{"formula": "PdNi3Ge4", "sg": "Pm", "case": "-2.25% uniaxial strain along [001], other dimensions held", "xc": "SevenNet-0 (machine-learned potential)", "strain energy per atom [meV atom⁻¹]": 3.527, "uniaxial stress (tension positive) [GPa]": -3.542}
{"formula": "TaNbC2", "sg": "P-6", "case": "-1.2% biaxial strain in the (0001) plane", "xc": "PET-MAD-S 1.6 (machine-learned potential)", "strain energy per atom [meV atom⁻¹]": 6.621, "average in-plane normal stress (+ tensile, − compressive) [GPa]": -7.194}
{"formula": "2H-AlN", "case": "under uniaxial strain of +2.4% in the [0001] direction", "xc": "SevenNet-0 (machine-learned potential)", "strain energy per atom [meV atom⁻¹]": 5.347, "uniaxial stress (tension positive) [GPa]": 6.856}
{"formula": "MoSSe", "case": "sheet, -0.75% uniaxial strain in its plane, at right angles to a shortest lattice vector", "xc": "PBE", "strain energy per atom [meV atom⁻¹]": 0.647, "σ2D (uniaxial, tensile positive) [N/m]": -0.868}
{"formula": "chalcopyrite MgSiN2", "case": "under uniaxial strain of -1.6% in the [001] direction", "xc": "HSE06", "remark": "doubtful: it includes the strain energy of another functional's geometry", "strain energy per atom [meV atom⁻¹]": -0.343}
{"formula": "GaAl2As3", "sg": "P3m1", "case": "-1% biaxial strain in the (11-20) plane", "xc": "GFN1-xTB (tight binding)", "strain energy per atom [meV atom⁻¹]": 1.633, "average in-plane normal stress (+ tensile, − compressive) [GPa]": -1.175}
{"formula": "Co7Cu intermetallic", "sg": "C2/m", "case": "under uniaxial strain of +0.5% in the [001] direction", "xc": "MACE-MPA-0 (machine-learned potential)", "strain energy per atom [meV atom⁻¹]": 0.136, "uniaxial stress (tension positive) [GPa]": 0.796}
{"formula": "Cd5HgS3Se3", "sg": "Cm", "case": "+1% biaxial strain in the (001) plane", "xc": "MACE-MPA-0 (machine-learned potential)", "strain energy per atom [meV atom⁻¹]": 0.929, "average in-plane normal stress (+ tensile, − compressive) [GPa]": 0.523}
{"formula": "Au", "sg": "Fm-3m", "case": "biaxial ε∥ = +1.5%, (001) plane", "xc": "SevenNet-0 (machine-learned potential)", "strain energy per atom [meV atom⁻¹]": 0.920, "average in-plane normal stress (+ tensile, − compressive) [GPa]": 0.536}
{"formula": "ordered WGe0.5Si1.5", "sg": "Amm2", "case": "+3% biaxial strain in (100), no Poisson relaxation", "xc": "PET-OMAD-S (machine-learned potential)", "strain energy per atom [meV atom⁻¹]": 38.82, "average in-plane normal stress (+ tensile, − compressive) [GPa]": 13.92}
{"formula": "GeSi13", "sg": "R3m", "case": "under uniaxial strain of -3% in the [1-100] direction", "xc": "MACE-MPA-0 (machine-learned potential)", "strain energy per atom [meV atom⁻¹]": 7.446, "uniaxial stress (tension positive) [GPa]": -3.844}
{"formula": "GaBP2", "sg": "R3m", "case": "biaxial ε∥ = -2%, (0001) plane", "xc": "PBE+D4", "strain energy per atom [meV atom⁻¹]": 9.980, "average in-plane normal stress (+ tensile, − compressive) [GPa]": -5.323}